Relaxed structures from a DFT study of Fe on Zr's site at the prismatic ⟨a⟩ edge dislocation in Zr (P63/mmc)

They can include metastable forms and reference structures, such as a clean host or a free molecule. Learned potentials proposed many of the starting structures, and made any amorphous part.

The defect in the dipole's cell (FeZr647), relaxed in PBEsol with the first 420 atoms held:
648
Lattice="42.8226 0 0 1.4974 33.2304 0 0 0 10.2462" pbc="T T T"
Zr 35.514 1.585 0.002
Zr 22.397 1.718 0.001
Zr 38.797 1.658 0.001
Zr 19.105 1.843 0.001
Zr 42.098 1.768 0.001
Zr 2.595 1.905 0.001
Zr 5.899 1.98 0.001
Zr 9.207 1.999 0
Zr 12.515 1.992 0
Zr 15.815 1.95 0.001
Zr 27.325 4.314 0.002
Zr 30.59 4.271 0.002
Zr 33.858 4.281 0.002
Zr 37.131 4.336 0.002
Zr 24.057 4.397 0.002
Zr 40.414 4.427 0.001
Zr 20.778 4.509 0.001
Zr 0.894 4.551 0.001
Zr 17.471 4.646 0.001
Zr 4.231 4.682 0.001
Zr 7.544 4.727 0
Zr 10.853 4.735 0
Zr 14.162 4.714 0.001
Zr 28.981 7.032 0.002
Zr 32.212 7.011 0.002
Zr 35.45 7.041 0.002
Zr 25.745 7.098 0.002
Zr 38.702 7.116 0.001
Zr 22.488 7.199 0.002
Zr 41.988 7.227 0.001
Zr 19.185 7.325 0.002
Zr 2.51 7.369 0
Zr 5.886 7.537 -0.001
Zr 15.815 7.493 0.002
Zr 9.193 7.571 0
Zr 12.492 7.559 0
Zr 27.467 9.833 0.002
Zr 30.615 9.784 0.002
Zr 33.768 9.786 0.002
Zr 36.917 9.84 0.002
Zr 24.33 9.92 0.002
Zr 40.05 9.937 0.001
Zr 21.213 10.041 0.002
Zr 43.151 10.082 0
Zr 18.153 10.219 0.001
Zr 3.355 10.304 0
Zr 6.324 10.525 0
Zr 15.158 10.459 0
Zr 9.267 10.57 -0.001
Zr 12.204 10.558 0.001
Zr 38.373 12.695 0.002
Zr 22.896 12.801 0.002
Zr 41.447 12.831 0.001
Zr 1.659 13.036 0
Zr 19.847 12.976 0.001
Zr 4.687 13.236 0
Zr 16.818 13.181 0.001
Zr 7.727 13.33 0
Zr 10.751 13.344 0
Zr 13.777 13.309 0.001
Zr 42.86 15.772 0.001
Zr 18.414 15.911 0.001
Zr 3.085 15.954 0
Zr 15.351 16.044 0
Zr 6.154 16.076 0
Zr 9.221 16.135 0
Zr 12.281 16.124 0
Zr 1.485 18.677 0.001
Zr 4.565 18.797 0
Zr 16.923 18.771 0
Zr 7.654 18.88 0
Zr 10.747 18.906 0
Zr 13.839 18.861 0
Zr 2.952 21.513 0.001
Zr 6.061 21.604 0
Zr 12.302 21.647 0
Zr 15.416 21.59 0
Zr 9.18 21.653 0
Zr 1.312 24.213 0.001
Zr 4.434 24.31 0.001
Zr 17.028 24.303 0
Zr 7.579 24.374 0
Zr 10.735 24.395 0
Zr 13.888 24.37 0
Zr 2.624 26.989 0.001
Zr 18.805 26.991 0
Zr 5.873 27.066 0.001
Zr 9.109 27.109 0
Zr 12.341 27.111 0
Zr 15.57 27.069 0
Zr 43.692 29.613 0.001
Zr 4.163 29.723 0.001
Zr 17.263 29.738 0
Zr 7.441 29.791 0
Zr 10.717 29.817 0
Zr 13.992 29.8 0
Zr 41.984 32.232 0.001
Zr 22.217 32.285 0.001
Zr 2.478 32.367 0.001
Zr 18.929 32.405 0.001
Zr 5.774 32.464 0.001
Zr 9.064 32.509 0
Zr 12.359 32.514 0
Zr 15.648 32.483 0.001
Zr 37.167 0.782 2.563
Zr 20.722 0.927 2.562
Zr 40.465 0.885 2.563
Zr 0.959 1.019 2.562
Zr 17.437 1.04 2.562
Zr 4.252 1.104 2.562
Zr 7.548 1.144 2.562
Zr 10.858 1.146 2.562
Zr 14.158 1.115 2.562
Zr 28.945 3.427 2.563
Zr 32.221 3.416 2.563
Zr 35.497 3.45 2.563
Zr 25.674 3.481 2.563
Zr 38.778 3.525 2.563
Zr 22.4 3.577 2.563
Zr 42.074 3.641 2.563
Zr 19.111 3.702 2.562
Zr 2.565 3.772 2.562
Zr 5.868 3.815 2.562
Zr 9.192 3.811 2.562
Zr 12.52 3.81 2.562
Zr 15.829 3.793 2.562
Zr 30.59 6.118 2.563
Zr 33.822 6.127 2.563
Zr 24.126 6.227 2.563
Zr 27.36 6.154 2.563
Zr 37.06 6.177 2.563
Zr 20.871 6.325 2.563
Zr 40.314 6.259 2.563
Zr 0.78 6.364 2.562
Zr 4.149 6.444 2.561
Zr 7.514 6.436 2.561
Zr 10.855 6.436 2.562
Zr 14.204 6.439 2.563
Zr 17.565 6.43 2.563
Zr 32.183 8.837 2.564
Zr 25.886 8.916 2.563
Zr 29.029 8.854 2.564
Zr 35.339 8.866 2.564
Zr 38.481 8.937 2.563
Zr 22.765 9.011 2.563
Zr 41.598 9.038 2.562
Zr 19.672 9.122 2.563
Zr 1.852 9.156 2.561
Zr 7.788 9.242 2.561
Zr 10.742 9.245 2.56
Zr 13.693 9.245 2.559
Zr 4.849 9.253 2.56
Zr 16.643 9.253 2.563
Zr 36.851 11.641 2.563
Zr 24.39 11.719 2.563
Zr 39.957 11.738 2.563
Zr 21.299 11.835 2.563
Zr 43.042 11.869 2.562
Zr 3.256 12.031 2.561
Zr 18.245 11.991 2.562
Zr 6.252 12.135 2.561
Zr 9.245 12.12 2.561
Zr 12.247 12.128 2.562
Zr 15.234 12.129 2.562
Zr 41.419 14.58 2.563
Zr 19.847 14.716 2.562
Zr 1.649 14.751 2.562
Zr 4.686 14.91 2.562
Zr 16.806 14.877 2.562
Zr 7.721 14.977 2.562
Zr 10.741 14.984 2.562
Zr 13.764 14.97 2.562
Zr 42.862 17.494 2.562
Zr 18.396 17.64 2.562
Zr 3.083 17.668 2.562
Zr 6.146 17.778 2.561
Zr 9.209 17.829 2.561
Zr 12.265 17.821 2.561
Zr 15.333 17.754 2.562
Zr 1.455 20.429 2.563
Zr 16.929 20.532 2.562
Zr 4.534 20.555 2.562
Zr 7.631 20.631 2.562
Zr 13.832 20.615 2.561
Zr 10.731 20.654 2.562
Zr 2.863 23.314 2.562
Zr 6 23.404 2.562
Zr 12.303 23.443 2.561
Zr 15.45 23.387 2.561
Zr 9.15 23.45 2.561
Zr 43.78 26.027 2.563
Zr 4.234 26.131 2.562
Zr 17.187 26.119 2.561
Zr 7.483 26.199 2.562
Zr 10.718 26.221 2.562
Zr 13.95 26.192 2.561
Zr 2.528 28.824 2.562
Zr 18.88 28.819 2.561
Zr 5.808 28.908 2.562
Zr 15.611 28.906 2.561
Zr 9.079 28.956 2.562
Zr 12.346 28.957 2.561
Zr 40.349 31.346 2.563
Zr 20.542 31.496 2.562
Zr 43.67 31.486 2.562
Zr 4.143 31.59 2.562
Zr 17.265 31.596 2.562
Zr 7.425 31.656 2.562
Zr 10.708 31.683 2.562
Zr 13.991 31.662 2.562
Zr 35.515 1.585 5.125
Zr 22.397 1.718 5.124
Zr 38.797 1.658 5.125
Zr 19.105 1.843 5.124
Zr 42.098 1.768 5.124
Zr 2.595 1.905 5.124
Zr 5.899 1.98 5.124
Zr 9.207 1.999 5.123
Zr 12.515 1.992 5.123
Zr 15.815 1.95 5.124
Zr 27.325 4.314 5.125
Zr 30.59 4.271 5.125
Zr 33.857 4.28 5.125
Zr 37.131 4.336 5.125
Zr 24.057 4.397 5.125
Zr 40.414 4.427 5.124
Zr 20.778 4.509 5.124
Zr 0.894 4.551 5.124
Zr 17.471 4.646 5.124
Zr 4.231 4.682 5.124
Zr 7.544 4.728 5.123
Zr 10.853 4.735 5.123
Zr 14.162 4.714 5.124
Zr 28.981 7.032 5.125
Zr 32.212 7.011 5.125
Zr 35.45 7.041 5.125
Zr 25.745 7.098 5.125
Zr 38.702 7.116 5.125
Zr 22.489 7.199 5.125
Zr 41.988 7.227 5.124
Zr 19.185 7.325 5.125
Zr 2.51 7.369 5.123
Zr 5.886 7.537 5.122
Zr 15.815 7.493 5.125
Zr 9.193 7.571 5.123
Zr 12.492 7.559 5.123
Zr 27.467 9.833 5.125
Zr 30.615 9.784 5.125
Zr 33.768 9.786 5.125
Zr 36.917 9.84 5.125
Zr 24.33 9.92 5.125
Zr 40.05 9.937 5.124
Zr 21.213 10.041 5.125
Zr 43.151 10.082 5.123
Zr 18.153 10.219 5.124
Zr 3.355 10.304 5.123
Zr 6.324 10.525 5.123
Zr 15.158 10.459 5.123
Zr 9.267 10.57 5.123
Zr 12.204 10.558 5.124
Zr 38.373 12.694 5.125
Zr 22.896 12.801 5.125
Zr 41.447 12.831 5.124
Zr 1.659 13.036 5.123
Zr 19.847 12.975 5.125
Zr 4.687 13.236 5.123
Zr 16.818 13.181 5.124
Zr 7.727 13.33 5.123
Zr 10.75 13.344 5.123
Zr 13.776 13.309 5.124
Zr 42.86 15.772 5.124
Zr 18.414 15.911 5.124
Zr 3.085 15.954 5.123
Zr 15.351 16.044 5.124
Zr 6.154 16.076 5.123
Zr 9.221 16.135 5.123
Zr 12.281 16.124 5.123
Zr 1.485 18.677 5.124
Zr 4.565 18.797 5.123
Zr 16.923 18.771 5.124
Zr 7.654 18.88 5.123
Zr 10.747 18.906 5.123
Zr 13.839 18.861 5.123
Zr 2.952 21.513 5.124
Zr 6.061 21.604 5.123
Zr 12.302 21.647 5.123
Zr 15.416 21.59 5.123
Zr 9.18 21.653 5.123
Zr 1.312 24.213 5.125
Zr 4.434 24.31 5.124
Zr 17.028 24.303 5.123
Zr 7.579 24.374 5.123
Zr 10.735 24.395 5.123
Zr 13.888 24.37 5.123
Zr 2.624 26.989 5.124
Zr 18.805 26.991 5.123
Zr 5.873 27.066 5.124
Zr 9.109 27.109 5.123
Zr 12.341 27.111 5.123
Zr 15.57 27.069 5.123
Zr 43.693 29.613 5.124
Zr 4.163 29.723 5.124
Zr 17.263 29.738 5.123
Zr 7.441 29.791 5.123
Zr 10.717 29.817 5.123
Zr 13.992 29.8 5.123
Zr 41.984 32.232 5.124
Zr 22.217 32.285 5.124
Zr 2.478 32.367 5.124
Zr 18.929 32.405 5.124
Zr 5.774 32.464 5.124
Zr 9.064 32.509 5.124
Zr 12.359 32.514 5.123
Zr 15.648 32.483 5.124
Zr 37.167 0.782 7.686
Zr 20.722 0.927 7.685
Zr 40.465 0.885 7.686
Zr 0.959 1.019 7.685
Zr 17.437 1.04 7.685
Zr 4.252 1.104 7.685
Zr 7.547 1.144 7.685
Zr 10.857 1.146 7.685
Zr 14.158 1.115 7.685
Zr 28.945 3.427 7.686
Zr 32.221 3.416 7.686
Zr 35.497 3.45 7.686
Zr 25.674 3.481 7.686
Zr 38.778 3.526 7.686
Zr 22.4 3.577 7.686
Zr 42.074 3.641 7.686
Zr 19.111 3.702 7.685
Zr 2.565 3.772 7.686
Zr 5.868 3.815 7.685
Zr 9.192 3.811 7.685
Zr 12.52 3.81 7.685
Zr 15.829 3.793 7.685
Zr 30.59 6.118 7.686
Zr 33.822 6.127 7.686
Zr 24.126 6.227 7.686
Zr 27.36 6.154 7.686
Zr 37.06 6.177 7.686
Zr 20.871 6.325 7.686
Zr 40.314 6.259 7.686
Zr 0.78 6.364 7.685
Zr 4.149 6.444 7.684
Zr 7.513 6.436 7.684
Zr 10.855 6.436 7.685
Zr 14.203 6.439 7.686
Zr 17.565 6.43 7.686
Zr 32.183 8.837 7.687
Zr 25.886 8.916 7.686
Zr 29.029 8.854 7.687
Zr 35.339 8.866 7.687
Zr 38.481 8.937 7.686
Zr 22.765 9.011 7.686
Zr 41.598 9.038 7.685
Zr 19.672 9.122 7.686
Zr 1.852 9.156 7.684
Zr 7.788 9.242 7.684
Zr 10.742 9.245 7.683
Zr 13.693 9.245 7.682
Zr 4.849 9.253 7.683
Zr 16.643 9.253 7.686
Zr 36.851 11.641 7.686
Zr 24.39 11.719 7.686
Zr 39.957 11.738 7.686
Zr 21.299 11.835 7.686
Zr 43.042 11.869 7.685
Zr 3.256 12.031 7.684
Zr 18.245 11.991 7.685
Zr 6.252 12.135 7.684
Zr 9.245 12.12 7.684
Zr 12.247 12.129 7.685
Zr 15.234 12.129 7.685
Zr 41.419 14.58 7.686
Zr 19.847 14.716 7.685
Zr 1.649 14.751 7.685
Zr 4.686 14.91 7.685
Zr 16.806 14.877 7.685
Zr 7.721 14.977 7.685
Zr 10.741 14.984 7.685
Zr 13.764 14.969 7.685
Zr 42.862 17.494 7.685
Zr 18.396 17.64 7.685
Zr 3.083 17.668 7.685
Zr 6.146 17.778 7.684
Zr 9.209 17.829 7.684
Zr 12.265 17.821 7.684
Zr 15.333 17.754 7.685
Zr 1.455 20.429 7.686
Zr 16.929 20.532 7.684
Zr 4.534 20.555 7.685
Zr 7.631 20.631 7.685
Zr 13.832 20.615 7.684
Zr 10.731 20.654 7.685
Zr 2.863 23.314 7.685
Zr 6 23.404 7.685
Zr 12.303 23.443 7.684
Zr 15.45 23.387 7.684
Zr 9.15 23.45 7.684
Zr 43.78 26.027 7.686
Zr 4.234 26.131 7.685
Zr 17.187 26.119 7.684
Zr 7.483 26.199 7.685
Zr 10.719 26.221 7.684
Zr 13.95 26.192 7.684
Zr 2.528 28.824 7.685
Zr 18.88 28.819 7.685
Zr 5.808 28.908 7.685
Zr 15.611 28.906 7.684
Zr 9.079 28.956 7.684
Zr 12.346 28.957 7.685
Zr 40.349 31.346 7.686
Zr 20.542 31.496 7.685
Zr 43.67 31.486 7.686
Zr 4.143 31.59 7.685
Zr 17.265 31.596 7.685
Zr 7.425 31.656 7.685
Zr 10.708 31.683 7.685
Zr 13.991 31.662 7.685
Zr 32.233 1.546 0.002
Zr 25.673 1.62 0.002
Zr 29.076 12.601 0.004
Zr 32.178 12.568 0.002
Zr 35.278 12.613 -0.001
Zr 25.977 12.683 0.004
Zr 30.637 15.386 0.003
Zr 27.573 15.455 0.005
Zr 24.509 15.574 0.012
Zr 39.817 15.592 0.002
Zr 21.46 15.737 0.007
Zr 29.149 18.224 0.018
Zr 26.105 18.329 0.045
Zr 23.058 18.495 0.005
Zr 21.608 21.378 0.008
Zr 42.68 21.39 0.001
Zr 18.518 21.5 0.004
Zr 37.965 23.958 0.011
Zr 23.285 24.096 0.028
Zr 41.013 24.098 0.001
Zr 20.172 24.205 0.001
Zr 28.81 26.77 0.03
Zr 32.132 26.773 0.037
Zr 22.075 26.884 0.016
Zr 42.176 26.882 0.003
Zr 27.125 29.4 0.01
Zr 33.765 29.4 0.016
Zr 23.832 29.5 0
Zr 20.539 29.635 0.002
Zr 28.788 32.103 0.003
Zr 32.093 32.079 -0.001
Zr 35.399 32.08 0.003
Zr 38.692 32.142 0.001
Zr 25.51 32.163 0.001
Zr 27.688 21.071 0.053
Zr 26.319 23.925 0.1
Zr 35.018 23.977 0.076
Zr 30.641 21.37 0.438
Zr 33.314 22.673 2.437
Zr 35.131 19.941 2.539
Zr 30.51 25.387 2.548
Zr 27.296 0.736 2.564
Zr 30.575 0.714 2.562
Zr 33.874 0.723 2.563
Zr 24.013 0.804 2.562
Zr 27.492 11.63 2.565
Zr 30.609 11.577 2.565
Zr 33.736 11.583 2.563
Zr 32.159 14.313 2.565
Zr 25.981 14.445 2.568
Zr 29.066 14.35 2.57
Zr 35.25 14.372 2.559
Zr 38.336 14.462 2.561
Zr 22.905 14.567 2.564
Zr 30.626 17.071 2.569
Zr 33.663 17.096 2.555
Zr 27.555 17.156 2.574
Zr 36.737 17.199 2.553
Zr 24.483 17.322 2.57
Zr 39.807 17.326 2.559
Zr 21.442 17.493 2.564
Zr 29.088 19.85 2.592
Zr 32.157 19.852 2.561
Zr 26.105 20.107 2.58
Zr 38.172 20.057 2.552
Zr 23.09 20.25 2.57
Zr 41.213 20.25 2.562
Zr 20.024 20.412 2.565
Zr 36.421 22.748 2.556
Zr 28.305 22.78 2.631
Zr 24.887 22.941 2.576
Zr 39.474 22.988 2.565
Zr 21.755 23.166 2.567
Zr 42.552 23.184 2.561
Zr 18.611 23.298 2.563
Zr 33.833 25.71 2.582
Zr 37.094 25.725 2.554
Zr 27.128 25.775 2.566
Zr 23.814 25.879 2.569
Zr 40.467 25.895 2.557
Zr 20.461 26.009 2.563
Zr 28.835 28.491 2.561
Zr 32.053 28.468 2.571
Zr 35.416 28.523 2.553
Zr 25.472 28.565 2.565
Zr 38.73 28.566 2.558
Zr 22.164 28.711 2.563
Zr 42.053 28.709 2.562
Zr 30.433 31.22 2.562
Zr 33.724 31.231 2.564
Zr 27.143 31.259 2.563
Zr 37.05 31.262 2.56
Zr 23.841 31.367 2.563
Fe 30.838 22.783 2.851
Zr 32.033 23.939 4.946
Zr 30.565 21.215 4.972
Zr 26.326 23.933 5.044
Zr 32.232 1.546 5.123
Zr 25.673 1.619 5.123
Zr 28.948 1.561 5.128
Zr 29.075 12.6 5.129
Zr 32.179 12.569 5.125
Zr 35.279 12.614 5.123
Zr 25.977 12.681 5.127
Zr 30.637 15.385 5.136
Zr 33.684 15.405 5.126
Zr 27.566 15.451 5.136
Zr 36.753 15.475 5.117
Zr 24.502 15.568 5.127
Zr 39.818 15.591 5.121
Zr 21.457 15.734 5.123
Zr 29.13 18.211 5.142
Zr 32.126 18.241 5.125
Zr 26.082 18.315 5.116
Zr 35.151 18.257 5.104
Zr 38.205 18.344 5.115
Zr 23.046 18.485 5.134
Zr 41.249 18.513 5.124
Zr 19.995 18.652 5.131
Zr 27.62 21.028 5.141
Zr 33.604 21.1 5.059
Zr 36.596 21.078 5.12
Zr 39.623 21.229 5.129
Zr 21.603 21.375 5.13
Zr 42.681 21.39 5.121
Zr 18.517 21.499 5.123
Zr 35.005 23.986 5.128
Zr 37.968 23.956 5.1
Zr 23.281 24.093 5.111
Zr 41.015 24.097 5.122
Zr 20.17 24.206 5.128
Zr 25.399 26.762 5.145
Zr 28.805 26.753 5.087
Zr 32.118 26.767 5.134
Zr 35.493 26.789 5.117
Zr 38.855 26.773 5.116
Zr 22.073 26.885 5.111
Zr 42.176 26.882 5.121
Zr 27.127 29.4 5.115
Zr 30.443 29.409 5.14
Zr 33.757 29.395 5.111
Zr 37.097 29.413 5.117
Zr 23.833 29.499 5.128
Zr 40.386 29.479 5.125
Zr 20.539 29.636 5.123
Zr 28.79 32.099 5.126
Zr 32.09 32.08 5.125
Zr 35.397 32.078 5.123
Zr 38.692 32.142 5.123
Zr 25.511 32.163 5.125
Zr 24.646 21.21 5.17
Zr 29.168 23.979 5.38
Zr 33.561 22.67 7.595
Zr 27.285 0.735 7.686
Zr 30.586 0.713 7.685
Zr 33.877 0.722 7.685
Zr 24.011 0.805 7.685
Zr 27.492 11.629 7.688
Zr 30.61 11.577 7.688
Zr 33.735 11.583 7.685
Zr 32.164 14.314 7.687
Zr 25.973 14.445 7.692
Zr 29.059 14.355 7.692
Zr 35.255 14.375 7.682
Zr 38.338 14.464 7.684
Zr 22.9 14.562 7.689
Zr 30.614 17.111 7.696
Zr 33.669 17.118 7.679
Zr 27.542 17.179 7.698
Zr 36.732 17.194 7.675
Zr 24.49 17.295 7.698
Zr 39.805 17.318 7.682
Zr 21.442 17.473 7.691
Zr 29.144 19.884 7.721
Zr 32.068 19.913 7.67
Zr 35.108 19.918 7.653
Zr 26.093 19.991 7.72
Zr 38.179 20.048 7.675
Zr 23.047 20.239 7.696
Zr 41.217 20.254 7.685
Zr 20.01 20.425 7.689
Zr 27.665 22.656 7.71
Zr 36.489 22.761 7.662
Zr 39.477 23.007 7.689
Zr 24.789 23.062 7.69
Zr 21.738 23.177 7.69
Zr 42.554 23.182 7.685
Zr 18.599 23.297 7.686
Zr 27.171 25.657 7.691
Zr 30.506 25.709 7.702
Zr 33.795 25.675 7.694
Zr 37.098 25.717 7.668
Zr 23.706 25.904 7.687
Zr 40.481 25.902 7.68
Zr 20.442 26.024 7.686
Zr 28.766 28.493 7.681
Zr 32.124 28.487 7.696
Zr 35.419 28.516 7.677
Zr 25.472 28.563 7.688
Zr 38.725 28.557 7.68
Zr 22.154 28.705 7.686
Zr 42.056 28.707 7.685
Zr 30.43 31.238 7.687
Zr 33.743 31.221 7.686
Zr 27.131 31.252 7.686
Zr 37.054 31.259 7.682
Zr 23.836 31.369 7.685
Zr 30.647 22.616 7.796
Zr 29.148 24.01 10.093
Zr 28.948 1.561 10.244
Zr 33.682 15.402 10.241
Zr 36.752 15.476 10.242
Zr 32.122 18.24 10.238
Zr 35.15 18.246 10.245
Zr 38.202 18.348 10.239
Zr 41.248 18.513 10.244
Zr 19.998 18.653 10.245
Zr 33.595 21.071 10.177
Zr 36.597 21.086 10.219
Zr 24.66 21.229 10.226
Zr 39.62 21.23 10.244
Zr 32.132 24.006 10.155
Zr 25.394 26.758 10.237
Zr 35.495 26.783 10.23
Zr 38.851 26.771 10.24
Zr 30.434 29.413 10.232
Zr 37.098 29.413 10.242
Zr 40.387 29.478 10.244
